[DFT-r2SCAN] low-density amorphous InGaZnO₄ (5.53 g/cm³), O atom (bonded to 4 In; 3.02 Å from the defect) at an O vacancy holding two H (charge +2; as one H on metal and a hydroxyl; the missing O was bonded to 2 In, 1 Ga and 1 Zn; nearest metals Ga at 1.7 Å, Zn at 2.0 Å, In at 2.6 Å, In at 2.9 Å and Ga at 3.1 Å) (remark: not checked against measurements; a learned potential made the glass; without the cell's charged background, about 0.2 eV higher per unit of positive charge; with the core hole its sign may differ): initial-state O 1s binding-energy shift (relative to its element's mean in the defect-free film) = -0.06 eV, initial-state O 1s binding-energy shift (relative to the same atom without the defect) = 0.01 eV
[DFT-r2SCAN] amorphous InGaZnO_x (In/Ga/Zn molar ratio 1/1/4), O atom (bonded to 4 Zn; 3.91 Å from the defect) at an O vacancy (charge +2; the missing O was bonded to 4 Zn; nearest metals Zn at 2.0 Å, Zn at 2.1 Å, Zn at 2.2 Å, Zn at 2.8 Å and Zn at 3.3 Å) (remark: not checked against measurements; a learned potential made the glass; without the cell's charged background, about 0.2 eV higher per unit of positive charge; with the core hole its sign may differ): initial-state O 1s binding-energy shift (relative to its element's mean in the defect-free film) = -0.36 eV, initial-state O 1s binding-energy shift (relative to the same atom without the defect) = 0.23 eV
[DFT-r2SCAN] amorphous InGaZnO_x (In/Ga/Zn molar ratio 2/1/3), O atom (bonded to 1 In and 2 Zn; to 2 In and 2 Zn without the defect; 3.07 Å from the defect) at an O vacancy (charge +2; the missing O was bonded to 2 In and 2 Zn; nearest metals Zn at 2.5 Å, Zn at 2.5 Å, In at 2.5 Å, In at 3.0 Å and Zn at 3.1 Å) (remark: not checked against measurements; a learned potential made the glass; without the cell's charged background, about 0.2 eV higher per unit of positive charge; with the core hole its sign may differ): initial-state O 1s binding-energy shift (relative to its element's mean in the defect-free film) = -0.35 eV, initial-state O 1s binding-energy shift (relative to the same atom without the defect) = 0.10 eV
[DFT-r2SCAN] a-InZnO (In:Zn = 1:2), O atom (neighbours Zn at 2.04 Å (which has 4 O), In at 2.06 Å (4 O), In at 2.13 Å (4 O); 1.87 Å from the defect) at an O vacancy (charge +2; the missing O was bonded to 4 In; nearest metals In at 2.1 Å, In at 2.2 Å, In at 2.4 Å, In at 2.8 Å and Zn at 3.0 Å) (remark: not checked against measurements; a learned potential made the glass; includes a lasting rearrangement of the glass; without the cell's charged background, about 0.2 eV higher per unit of positive charge; with the core hole its sign may differ): initial-state O 1s binding-energy shift (relative to its element's mean in the defect-free film) = 0.55 eV, initial-state O 1s binding-energy shift (relative to the same atom without the defect) = 0.70 eV
[DFT-r2SCAN] amorphous InGaZnO_x (In/Ga/Zn molar ratio 4/2/3), O atom (bonded to 2 In, 1 Ga and 1 Zn; 2.88 Å from the defect) at an O vacancy holding one H (charge +1; as H on metal; the missing O was bonded to 1 In, 1 Ga and 1 Zn; nearest metals Ga at 1.8 Å, In at 2.1 Å, Zn at 2.4 Å, In at 3.2 Å and Zn at 3.3 Å) (remark: not checked against measurements; a learned potential made the glass; without the cell's charged background, about 0.2 eV higher per unit of positive charge; with the core hole its sign may differ): initial-state O 1s binding-energy shift (relative to its element's mean in the defect-free film) = 0.64 eV, initial-state O 1s binding-energy shift (relative to the same atom without the defect) = 0.13 eV
[DFT-r2SCAN] amorphous In-Ga-Zn oxide (In:Ga:Zn = 1:2:1), O atom (bonded to 2 Ga and 1 Zn; 2.96 Å from the defect) at an O vacancy holding one H (charge +1; as H on metal; the missing O was bonded to 3 Ga; nearest metals Ga at 1.9 Å, Ga at 2.3 Å, Ga at 2.3 Å, Zn at 2.5 Å and Ga at 3.4 Å) (remark: not checked against measurements; a learned potential made the glass; without the cell's charged background, about 0.2 eV higher per unit of positive charge; with the core hole its sign may differ): initial-state O 1s binding-energy shift (relative to its element's mean in the defect-free film) = 0.24 eV, initial-state O 1s binding-energy shift (relative to the same atom without the defect) = 0.02 eV
[DFT-r2SCAN] amorphous In-Ga-Zn oxide (In:Ga:Zn = 5:1:6), O atom (bonded to 2 In and 2 Zn; 2.63 Å from the defect) at interstitial H (charge +1; as a hydroxyl; nearest metals Zn at 2.6 Å, Zn at 2.6 Å, In at 2.6 Å, Zn at 2.8 Å and Zn at 2.8 Å) (remark: not checked against measurements; a learned potential made the glass; includes a lasting rearrangement of the glass; without the cell's charged background, about 0.2 eV higher per unit of positive charge; with the core hole its sign may differ): initial-state O 1s binding-energy shift (relative to its element's mean in the defect-free film) = 0.20 eV, initial-state O 1s binding-energy shift (relative to the same atom without the defect) = 0.05 eV
[DFT-r2SCAN] a-InZnO (In:Zn = 1:1), O atom (bonded to 1 In and 3 Zn; 3.38 Å from the defect) at an O vacancy (charge +2; the missing O was bonded to 3 In; nearest metals In at 1.9 Å, In at 2.1 Å, In at 2.6 Å, Zn at 2.9 Å and Zn at 3.3 Å) (remark: not checked against measurements; a learned potential made the glass; without the cell's charged background, about 0.2 eV higher per unit of positive charge; with the core hole its sign may differ): initial-state O 1s binding-energy shift (relative to its element's mean in the defect-free film) = 0.17 eV, initial-state O 1s binding-energy shift (relative to the same atom without the defect) = 0.10 eV
[DFT-r2SCAN] amorphous InGaZnO_x (In/Ga/Zn molar ratio 3/1/2), O atom (bonded to 2 In and 1 Zn; to 2 In, 1 Ga and 1 Zn without the defect; 2.02 Å from the defect) at an O vacancy (charge +2; the missing O was bonded to 3 In and 1 Zn; nearest metals Zn at 1.9 Å, In at 2.3 Å, In at 2.4 Å, In at 2.6 Å and In at 3.4 Å) (remark: not checked against measurements; a learned potential made the glass; includes a lasting rearrangement of the glass; without the cell's charged background, about 0.2 eV higher per unit of positive charge; with the core hole its sign may differ): initial-state O 1s binding-energy shift (relative to its element's mean in the defect-free film) = -0.05 eV, initial-state O 1s binding-energy shift (relative to the same atom without the defect) = -0.03 eV
[DFT-r2SCAN] amorphous Ga-Zn oxide (Ga:Zn = 1:5), O atom (bonded to 4 Zn; 3.14 Å from the defect) at interstitial H (charge -1; as a hydroxyl; nearest metals Ga at 2.4 Å, Zn at 2.5 Å, Zn at 2.5 Å, Zn at 2.6 Å and Zn at 3.0 Å) (remark: not checked against measurements; a learned potential made the glass; it may ionize in a larger cell; metals trap two of the electrons, and in HSE06 such forms are almost never as stable as charge +1; includes a lasting rearrangement of the glass; without the cell's charged background, about 0.2 eV higher per unit of positive charge; with the core hole its sign may differ): initial-state O 1s binding-energy shift (relative to its element's mean in the defect-free film) = 0.01 eV, initial-state O 1s binding-energy shift (relative to the same atom without the defect) = 0.15 eV
[DFT-r2SCAN] amorphous In-Zn oxide (In:Zn = 2:1), O atom (bonded to 3 In and 1 Zn; 3.30 Å from the defect) at interstitial H (charge -1; as a hydroxyl; nearest metals In at 2.5 Å, Zn at 2.6 Å, In at 2.7 Å, In at 2.9 Å and In at 2.9 Å) (remark: not checked against measurements; a learned potential made the glass; it may ionize in a larger cell; metals trap two of the electrons, and in HSE06 such forms are almost never as stable as charge +1; includes a lasting rearrangement of the glass; without the cell's charged background, about 0.2 eV higher per unit of positive charge; with the core hole its sign may differ): initial-state O 1s binding-energy shift (relative to its element's mean in the defect-free film) = 0.26 eV, initial-state O 1s binding-energy shift (relative to the same atom without the defect) = 0.01 eV
[DFT-r2SCAN] amorphous InGaZnO_x (In/Ga/Zn molar ratio 5/1/3), O atom (bonded to 4 In; 2.47 Å from the defect) at interstitial H (charge -1; as H on metal; nearest metals In at 1.8 Å, In at 2.1 Å, Zn at 2.3 Å, In at 3.2 Å and In at 3.3 Å) (remark: not checked against measurements; a learned potential made the glass; usually not the lowest form at this charge; includes a lasting rearrangement of the glass; without the cell's charged background, about 0.2 eV higher per unit of positive charge; with the core hole its sign may differ): initial-state O 1s binding-energy shift (relative to its element's mean in the defect-free film) = -0.22 eV, initial-state O 1s binding-energy shift (relative to the same atom without the defect) = -0.29 eV
[DFT-r2SCAN] amorphous InGaZnO_x (In/Ga/Zn molar ratio 10/1/1), O atom (bonded to 1 In, 1 Ga and 1 Zn; 3.46 Å from the defect) at interstitial H (charge -1; as H on metal; nearest metals In at 2.0 Å, In at 2.0 Å, In at 2.5 Å, In at 3.0 Å and Zn at 3.1 Å) (remark: not checked against measurements; a learned potential made the glass; usually not the lowest form at this charge; without the cell's charged background, about 0.2 eV higher per unit of positive charge; with the core hole its sign may differ): initial-state O 1s binding-energy shift (relative to its element's mean in the defect-free film) = -0.12 eV, initial-state O 1s binding-energy shift (relative to the same atom without the defect) = -0.01 eV
[DFT-r2SCAN] amorphous In-Ga-Zn oxide (In:Ga:Zn = 2:1:2), O atom (neighbours Ga at 1.95 Å (which has 4 O), Zn at 2.08 Å (4 O), In at 2.12 Å (6 O), In at 2.27 Å (6 O); 2.77 Å from the defect) at an O vacancy holding two H (charge 0; as two H on metals; the missing O was bonded to 2 In, 1 Ga and 1 Zn; nearest metals Zn at 1.9 Å, In at 2.2 Å, Ga at 2.3 Å, In at 2.6 Å and Zn at 3.1 Å) (remark: not checked against measurements; a learned potential made the glass; includes a lasting rearrangement of the glass; with the core hole its sign may differ): initial-state O 1s binding-energy shift (relative to its element's mean in the defect-free film) = 0.18 eV, initial-state O 1s binding-energy shift (relative to the same atom without the defect) = 0.43 eV
[DFT-r2SCAN] amorphous InGaZnO_x (In/Ga/Zn molar ratio 1/3/6), O atom (bonded to 1 In, 1 Ga and 2 Zn; 2.88 Å from the defect) at interstitial H (charge +1; as a hydroxyl; nearest metals Zn at 2.5 Å, In at 2.5 Å, Zn at 2.8 Å, In at 2.8 Å and Zn at 2.8 Å) (remark: not checked against measurements; a learned potential made the glass; without the cell's charged background, about 0.2 eV higher per unit of positive charge; with the core hole its sign may differ): initial-state O 1s binding-energy shift (relative to its element's mean in the defect-free film) = -0.32 eV, initial-state O 1s binding-energy shift (relative to the same atom without the defect) = -0.08 eV
[DFT-r2SCAN] amorphous InGaZnO_x (In/Ga/Zn molar ratio 1/1/2), O atom (bonded to 2 In and 1 Zn; 2.66 Å from the defect) at interstitial H (charge -1; as H on metal; nearest metals Zn at 1.7 Å, In at 1.9 Å, Zn at 2.3 Å, Zn at 2.9 Å and Ga at 3.1 Å) (remark: not checked against measurements; a learned potential made the glass; usually not the lowest form at this charge; includes a lasting rearrangement of the glass; without the cell's charged background, about 0.2 eV higher per unit of positive charge; with the core hole its sign may differ): initial-state O 1s binding-energy shift (relative to its element's mean in the defect-free film) = -0.35 eV, initial-state O 1s binding-energy shift (relative to the same atom without the defect) = -0.41 eV
[DFT-r2SCAN] amorphous In-Ga-Zn oxide (In:Ga:Zn = 2:1:1), O atom (bonded to 2 In and 1 Zn; 3.20 Å from the defect) at an O vacancy (charge +2; the missing O was bonded to 2 In, 1 Ga and 1 Zn; nearest metals In at 2.1 Å, Zn at 2.4 Å, Ga at 2.4 Å, In at 2.7 Å and In at 3.5 Å) (remark: not checked against measurements; a learned potential made the glass; the structure isn't a minimum in HSE06; without the cell's charged background, about 0.2 eV higher per unit of positive charge; with the core hole its sign may differ): initial-state O 1s binding-energy shift (relative to its element's mean in the defect-free film) = 0.10 eV, initial-state O 1s binding-energy shift (relative to the same atom without the defect) = 0.30 eV
[DFT-r2SCAN] a-InZnO (In:Zn = 1:3), O atom (bonded to 2 In and 2 Zn; 2.62 Å from the defect) at an O vacancy holding two H (charge 0; as two H on metals; the missing O was bonded to 2 In and 2 Zn; nearest metals Zn at 1.9 Å, Zn at 2.3 Å, In at 2.4 Å, In at 2.6 Å and Zn at 2.7 Å) (remark: not checked against measurements; a learned potential made the glass; includes a lasting rearrangement of the glass; with the core hole its sign may differ): initial-state O 1s binding-energy shift (relative to its element's mean in the defect-free film) = -0.43 eV, initial-state O 1s binding-energy shift (relative to the same atom without the defect) = 0.18 eV
[DFT-r2SCAN] amorphous Ga₂O₃ (a-Ga₂O₃), O atom (bonded to 3 Ga; 2.99 Å from the defect) at interstitial H (charge +1; as a hydroxyl; nearest metals Ga at 2.4 Å, Ga at 2.5 Å, Ga at 2.8 Å, Ga at 3.3 Å and Ga at 3.3 Å) (remark: not checked against measurements; a learned potential made the glass; includes a lasting rearrangement of the glass; without the cell's charged background, about 0.2 eV higher per unit of positive charge; with the core hole its sign may differ): initial-state O 1s binding-energy shift (relative to its element's mean in the defect-free film) = 0.70 eV, initial-state O 1s binding-energy shift (relative to the same atom without the defect) = 0.45 eV
[DFT-r2SCAN] a-InGaO (In:Ga = 2:1), O atom (bonded to 4 In; 3.39 Å from the defect) at an O vacancy (charge 0; the missing O was bonded to 2 In and 1 Ga; nearest metals In at 1.7 Å, In at 1.7 Å, Ga at 2.6 Å, Ga at 3.1 Å and Ga at 3.3 Å) (remark: not checked against measurements; a learned potential made the glass; it may ionize in a larger cell; with the core hole its sign may differ): initial-state O 1s binding-energy shift (relative to its element's mean in the defect-free film) = -0.36 eV, initial-state O 1s binding-energy shift (relative to the same atom without the defect) = -0.29 eV
[DFT-r2SCAN] amorphous In-Ga-Zn oxide (In:Ga:Zn = 4:1:1), O atom (bonded to 2 In, 1 Ga and 1 Zn; 3.52 Å from the defect) at an O vacancy holding one H (charge -1; as H on metal; the missing O was bonded to 3 In and 1 Zn; nearest metals Ga at 1.7 Å, In at 1.7 Å, In at 2.5 Å, In at 2.9 Å and Zn at 3.2 Å) (remark: not checked against measurements; a learned potential made the glass; metals trap two of the electrons, and in HSE06 such forms are almost never as stable as charge +1; without the cell's charged background, about 0.2 eV higher per unit of positive charge; with the core hole its sign may differ): initial-state O 1s binding-energy shift (relative to its element's mean in the defect-free film) = -0.08 eV, initial-state O 1s binding-energy shift (relative to the same atom without the defect) = 0.18 eV
[DFT-r2SCAN] amorphous Ga-Zn oxide (Ga:Zn = 1:2), O atom (bonded to 1 Ga and 2 Zn; 3.28 Å from the defect) at interstitial H (charge +1; as a hydroxyl; nearest metals Zn at 2.3 Å, Ga at 2.4 Å, Ga at 2.8 Å, Zn at 3.0 Å and Zn at 3.1 Å) (remark: not checked against measurements; a learned potential made the glass; includes a lasting rearrangement of the glass; without the cell's charged background, about 0.2 eV higher per unit of positive charge; with the core hole its sign may differ): initial-state O 1s binding-energy shift (relative to its element's mean in the defect-free film) = -0.41 eV, initial-state O 1s binding-energy shift (relative to the same atom without the defect) = 0.03 eV
[DFT-r2SCAN] a-GaZnO (Ga:Zn = 1:1), O atom (bonded to 2 Ga; 2.79 Å from the defect) at an O vacancy (charge 0; the missing O was bonded to 1 Ga and 3 Zn; nearest metals Zn at 1.5 Å, Ga at 1.7 Å, Zn at 1.8 Å, Zn at 2.5 Å and Ga at 3.3 Å) (remark: not checked against measurements; a learned potential made the glass; with the core hole its sign may differ): initial-state O 1s binding-energy shift (relative to its element's mean in the defect-free film) = -0.83 eV, initial-state O 1s binding-energy shift (relative to the same atom without the defect) = -0.28 eV
[DFT-r2SCAN] amorphous InGaZnO_x (In/Ga/Zn molar ratio 1/3/2), O atom (neighbours Ga at 1.88 Å (which has 4 O), Ga at 1.93 Å (5 O), Zn at 1.93 Å (4 O)), quenched structure 1, no defects (remark: not checked against measurements; a learned potential made the glass): initial-state O 1s binding-energy shift (relative to its element's mean in the defect-free film) = 0.38 eV
[DFT-r2SCAN] a-InZnO (In:Zn = 1:5), O atom (bonded to 4 Zn; 3.04 Å from the defect) at interstitial H (charge -1; as a hydroxyl; nearest metals In at 2.3 Å, Zn at 2.4 Å, Zn at 2.5 Å, Zn at 2.5 Å and Zn at 2.6 Å) (remark: not checked against measurements; a learned potential made the glass; metals trap two of the electrons, and in HSE06 such forms are almost never as stable as charge +1; without the cell's charged background, about 0.2 eV higher per unit of positive charge; with the core hole its sign may differ): initial-state O 1s binding-energy shift (relative to its element's mean in the defect-free film) = 0.22 eV, initial-state O 1s binding-energy shift (relative to the same atom without the defect) = -0.11 eV
[DFT-r2SCAN] amorphous In₂O₃ (a-In₂O₃), O atom (bonded to 4 In; 3.08 Å from the defect) at an O vacancy holding two H (charge +2; as one H on metal and a hydroxyl; the missing O was bonded to 4 In; nearest metals In at 2.0 Å, In at 2.1 Å, In at 2.7 Å, In at 2.8 Å and In at 3.8 Å) (remark: not checked against measurements; a learned potential made the glass; without the cell's charged background, about 0.2 eV higher per unit of positive charge; with the core hole its sign may differ): initial-state O 1s binding-energy shift (relative to its element's mean in the defect-free film) = 0.25 eV, initial-state O 1s binding-energy shift (relative to the same atom without the defect) = 0.06 eV
[DFT-r2SCAN] amorphous In-Ga-Zn oxide (In:Ga:Zn = 2:3:1), O atom (bonded to 1 In, 1 Ga and 1 Zn; 3.39 Å from the defect) at interstitial H (charge -1; as a hydroxyl; nearest metals Ga at 2.5 Å, Ga at 2.7 Å, In at 2.8 Å, In at 3.0 Å and Ga at 3.2 Å) (remark: not checked against measurements; a learned potential made the glass; it may ionize in a larger cell; metals trap two of the electrons, and in HSE06 such forms are almost never as stable as charge +1; without the cell's charged background, about 0.2 eV higher per unit of positive charge; with the core hole its sign may differ): initial-state O 1s binding-energy shift (relative to its element's mean in the defect-free film) = -0.07 eV, initial-state O 1s binding-energy shift (relative to the same atom without the defect) = 0.16 eV
[DFT-r2SCAN] amorphous InGaZnO_x (In/Ga/Zn molar ratio 1/4/1), O atom (bonded to 2 In and 1 Ga; 3.43 Å from the defect) at interstitial H (charge +1; as a hydroxyl; nearest metals Ga at 2.4 Å, Ga at 2.5 Å, Ga at 2.6 Å, Ga at 2.6 Å and In at 2.7 Å) (remark: not checked against measurements; a learned potential made the glass; without the cell's charged background, about 0.2 eV higher per unit of positive charge; with the core hole its sign may differ): initial-state O 1s binding-energy shift (relative to its element's mean in the defect-free film) = -0.47 eV, initial-state O 1s binding-energy shift (relative to the same atom without the defect) = 0.06 eV
[DFT-r2SCAN] a-GaZnO (Ga:Zn = 5:1), O atom (bonded to 3 Ga; 3.13 Å from the defect) at an O vacancy holding one H (charge +1; as H on metal; the missing O was bonded to 3 Ga; nearest metals Ga at 1.7 Å, Ga at 1.8 Å, Ga at 2.2 Å, Ga at 3.5 Å and Ga at 3.5 Å) (remark: not checked against measurements; a learned potential made the glass; without the cell's charged background, about 0.2 eV higher per unit of positive charge; with the core hole its sign may differ): initial-state O 1s binding-energy shift (relative to its element's mean in the defect-free film) = 0.66 eV, initial-state O 1s binding-energy shift (relative to the same atom without the defect) = 0.17 eV
[DFT-r2SCAN] amorphous InGaZnO_x (In/Ga/Zn molar ratio 2/2/1), O atom (bonded to 1 In and 2 Ga; 2.77 Å from the defect) at interstitial H (charge -1; as H on metal; nearest metals In at 1.9 Å, In at 1.9 Å, Zn at 3.0 Å, Ga at 3.3 Å and In at 3.4 Å) (remark: not checked against measurements; a learned potential made the glass; usually not the lowest form at this charge; without the cell's charged background, about 0.2 eV higher per unit of positive charge; with the core hole its sign may differ): initial-state O 1s binding-energy shift (relative to its element's mean in the defect-free film) = 0.24 eV, initial-state O 1s binding-energy shift (relative to the same atom without the defect) = -0.21 eV
[DFT-r2SCAN] a-InGaO (In:Ga = 3:1), O atom (bonded to 2 In and 1 Ga; 3.82 Å from the defect) at an O vacancy holding one H (charge +1; as H on metal; the missing O was bonded to 1 In and 2 Ga; nearest metals Ga at 2.1 Å, In at 2.3 Å, Ga at 2.7 Å, Ga at 3.3 Å and In at 3.5 Å) (remark: not checked against measurements; a learned potential made the glass; without the cell's charged background, about 0.2 eV higher per unit of positive charge; with the core hole its sign may differ): initial-state O 1s binding-energy shift (relative to its element's mean in the defect-free film) = -0.63 eV, initial-state O 1s binding-energy shift (relative to the same atom without the defect) = 0.26 eV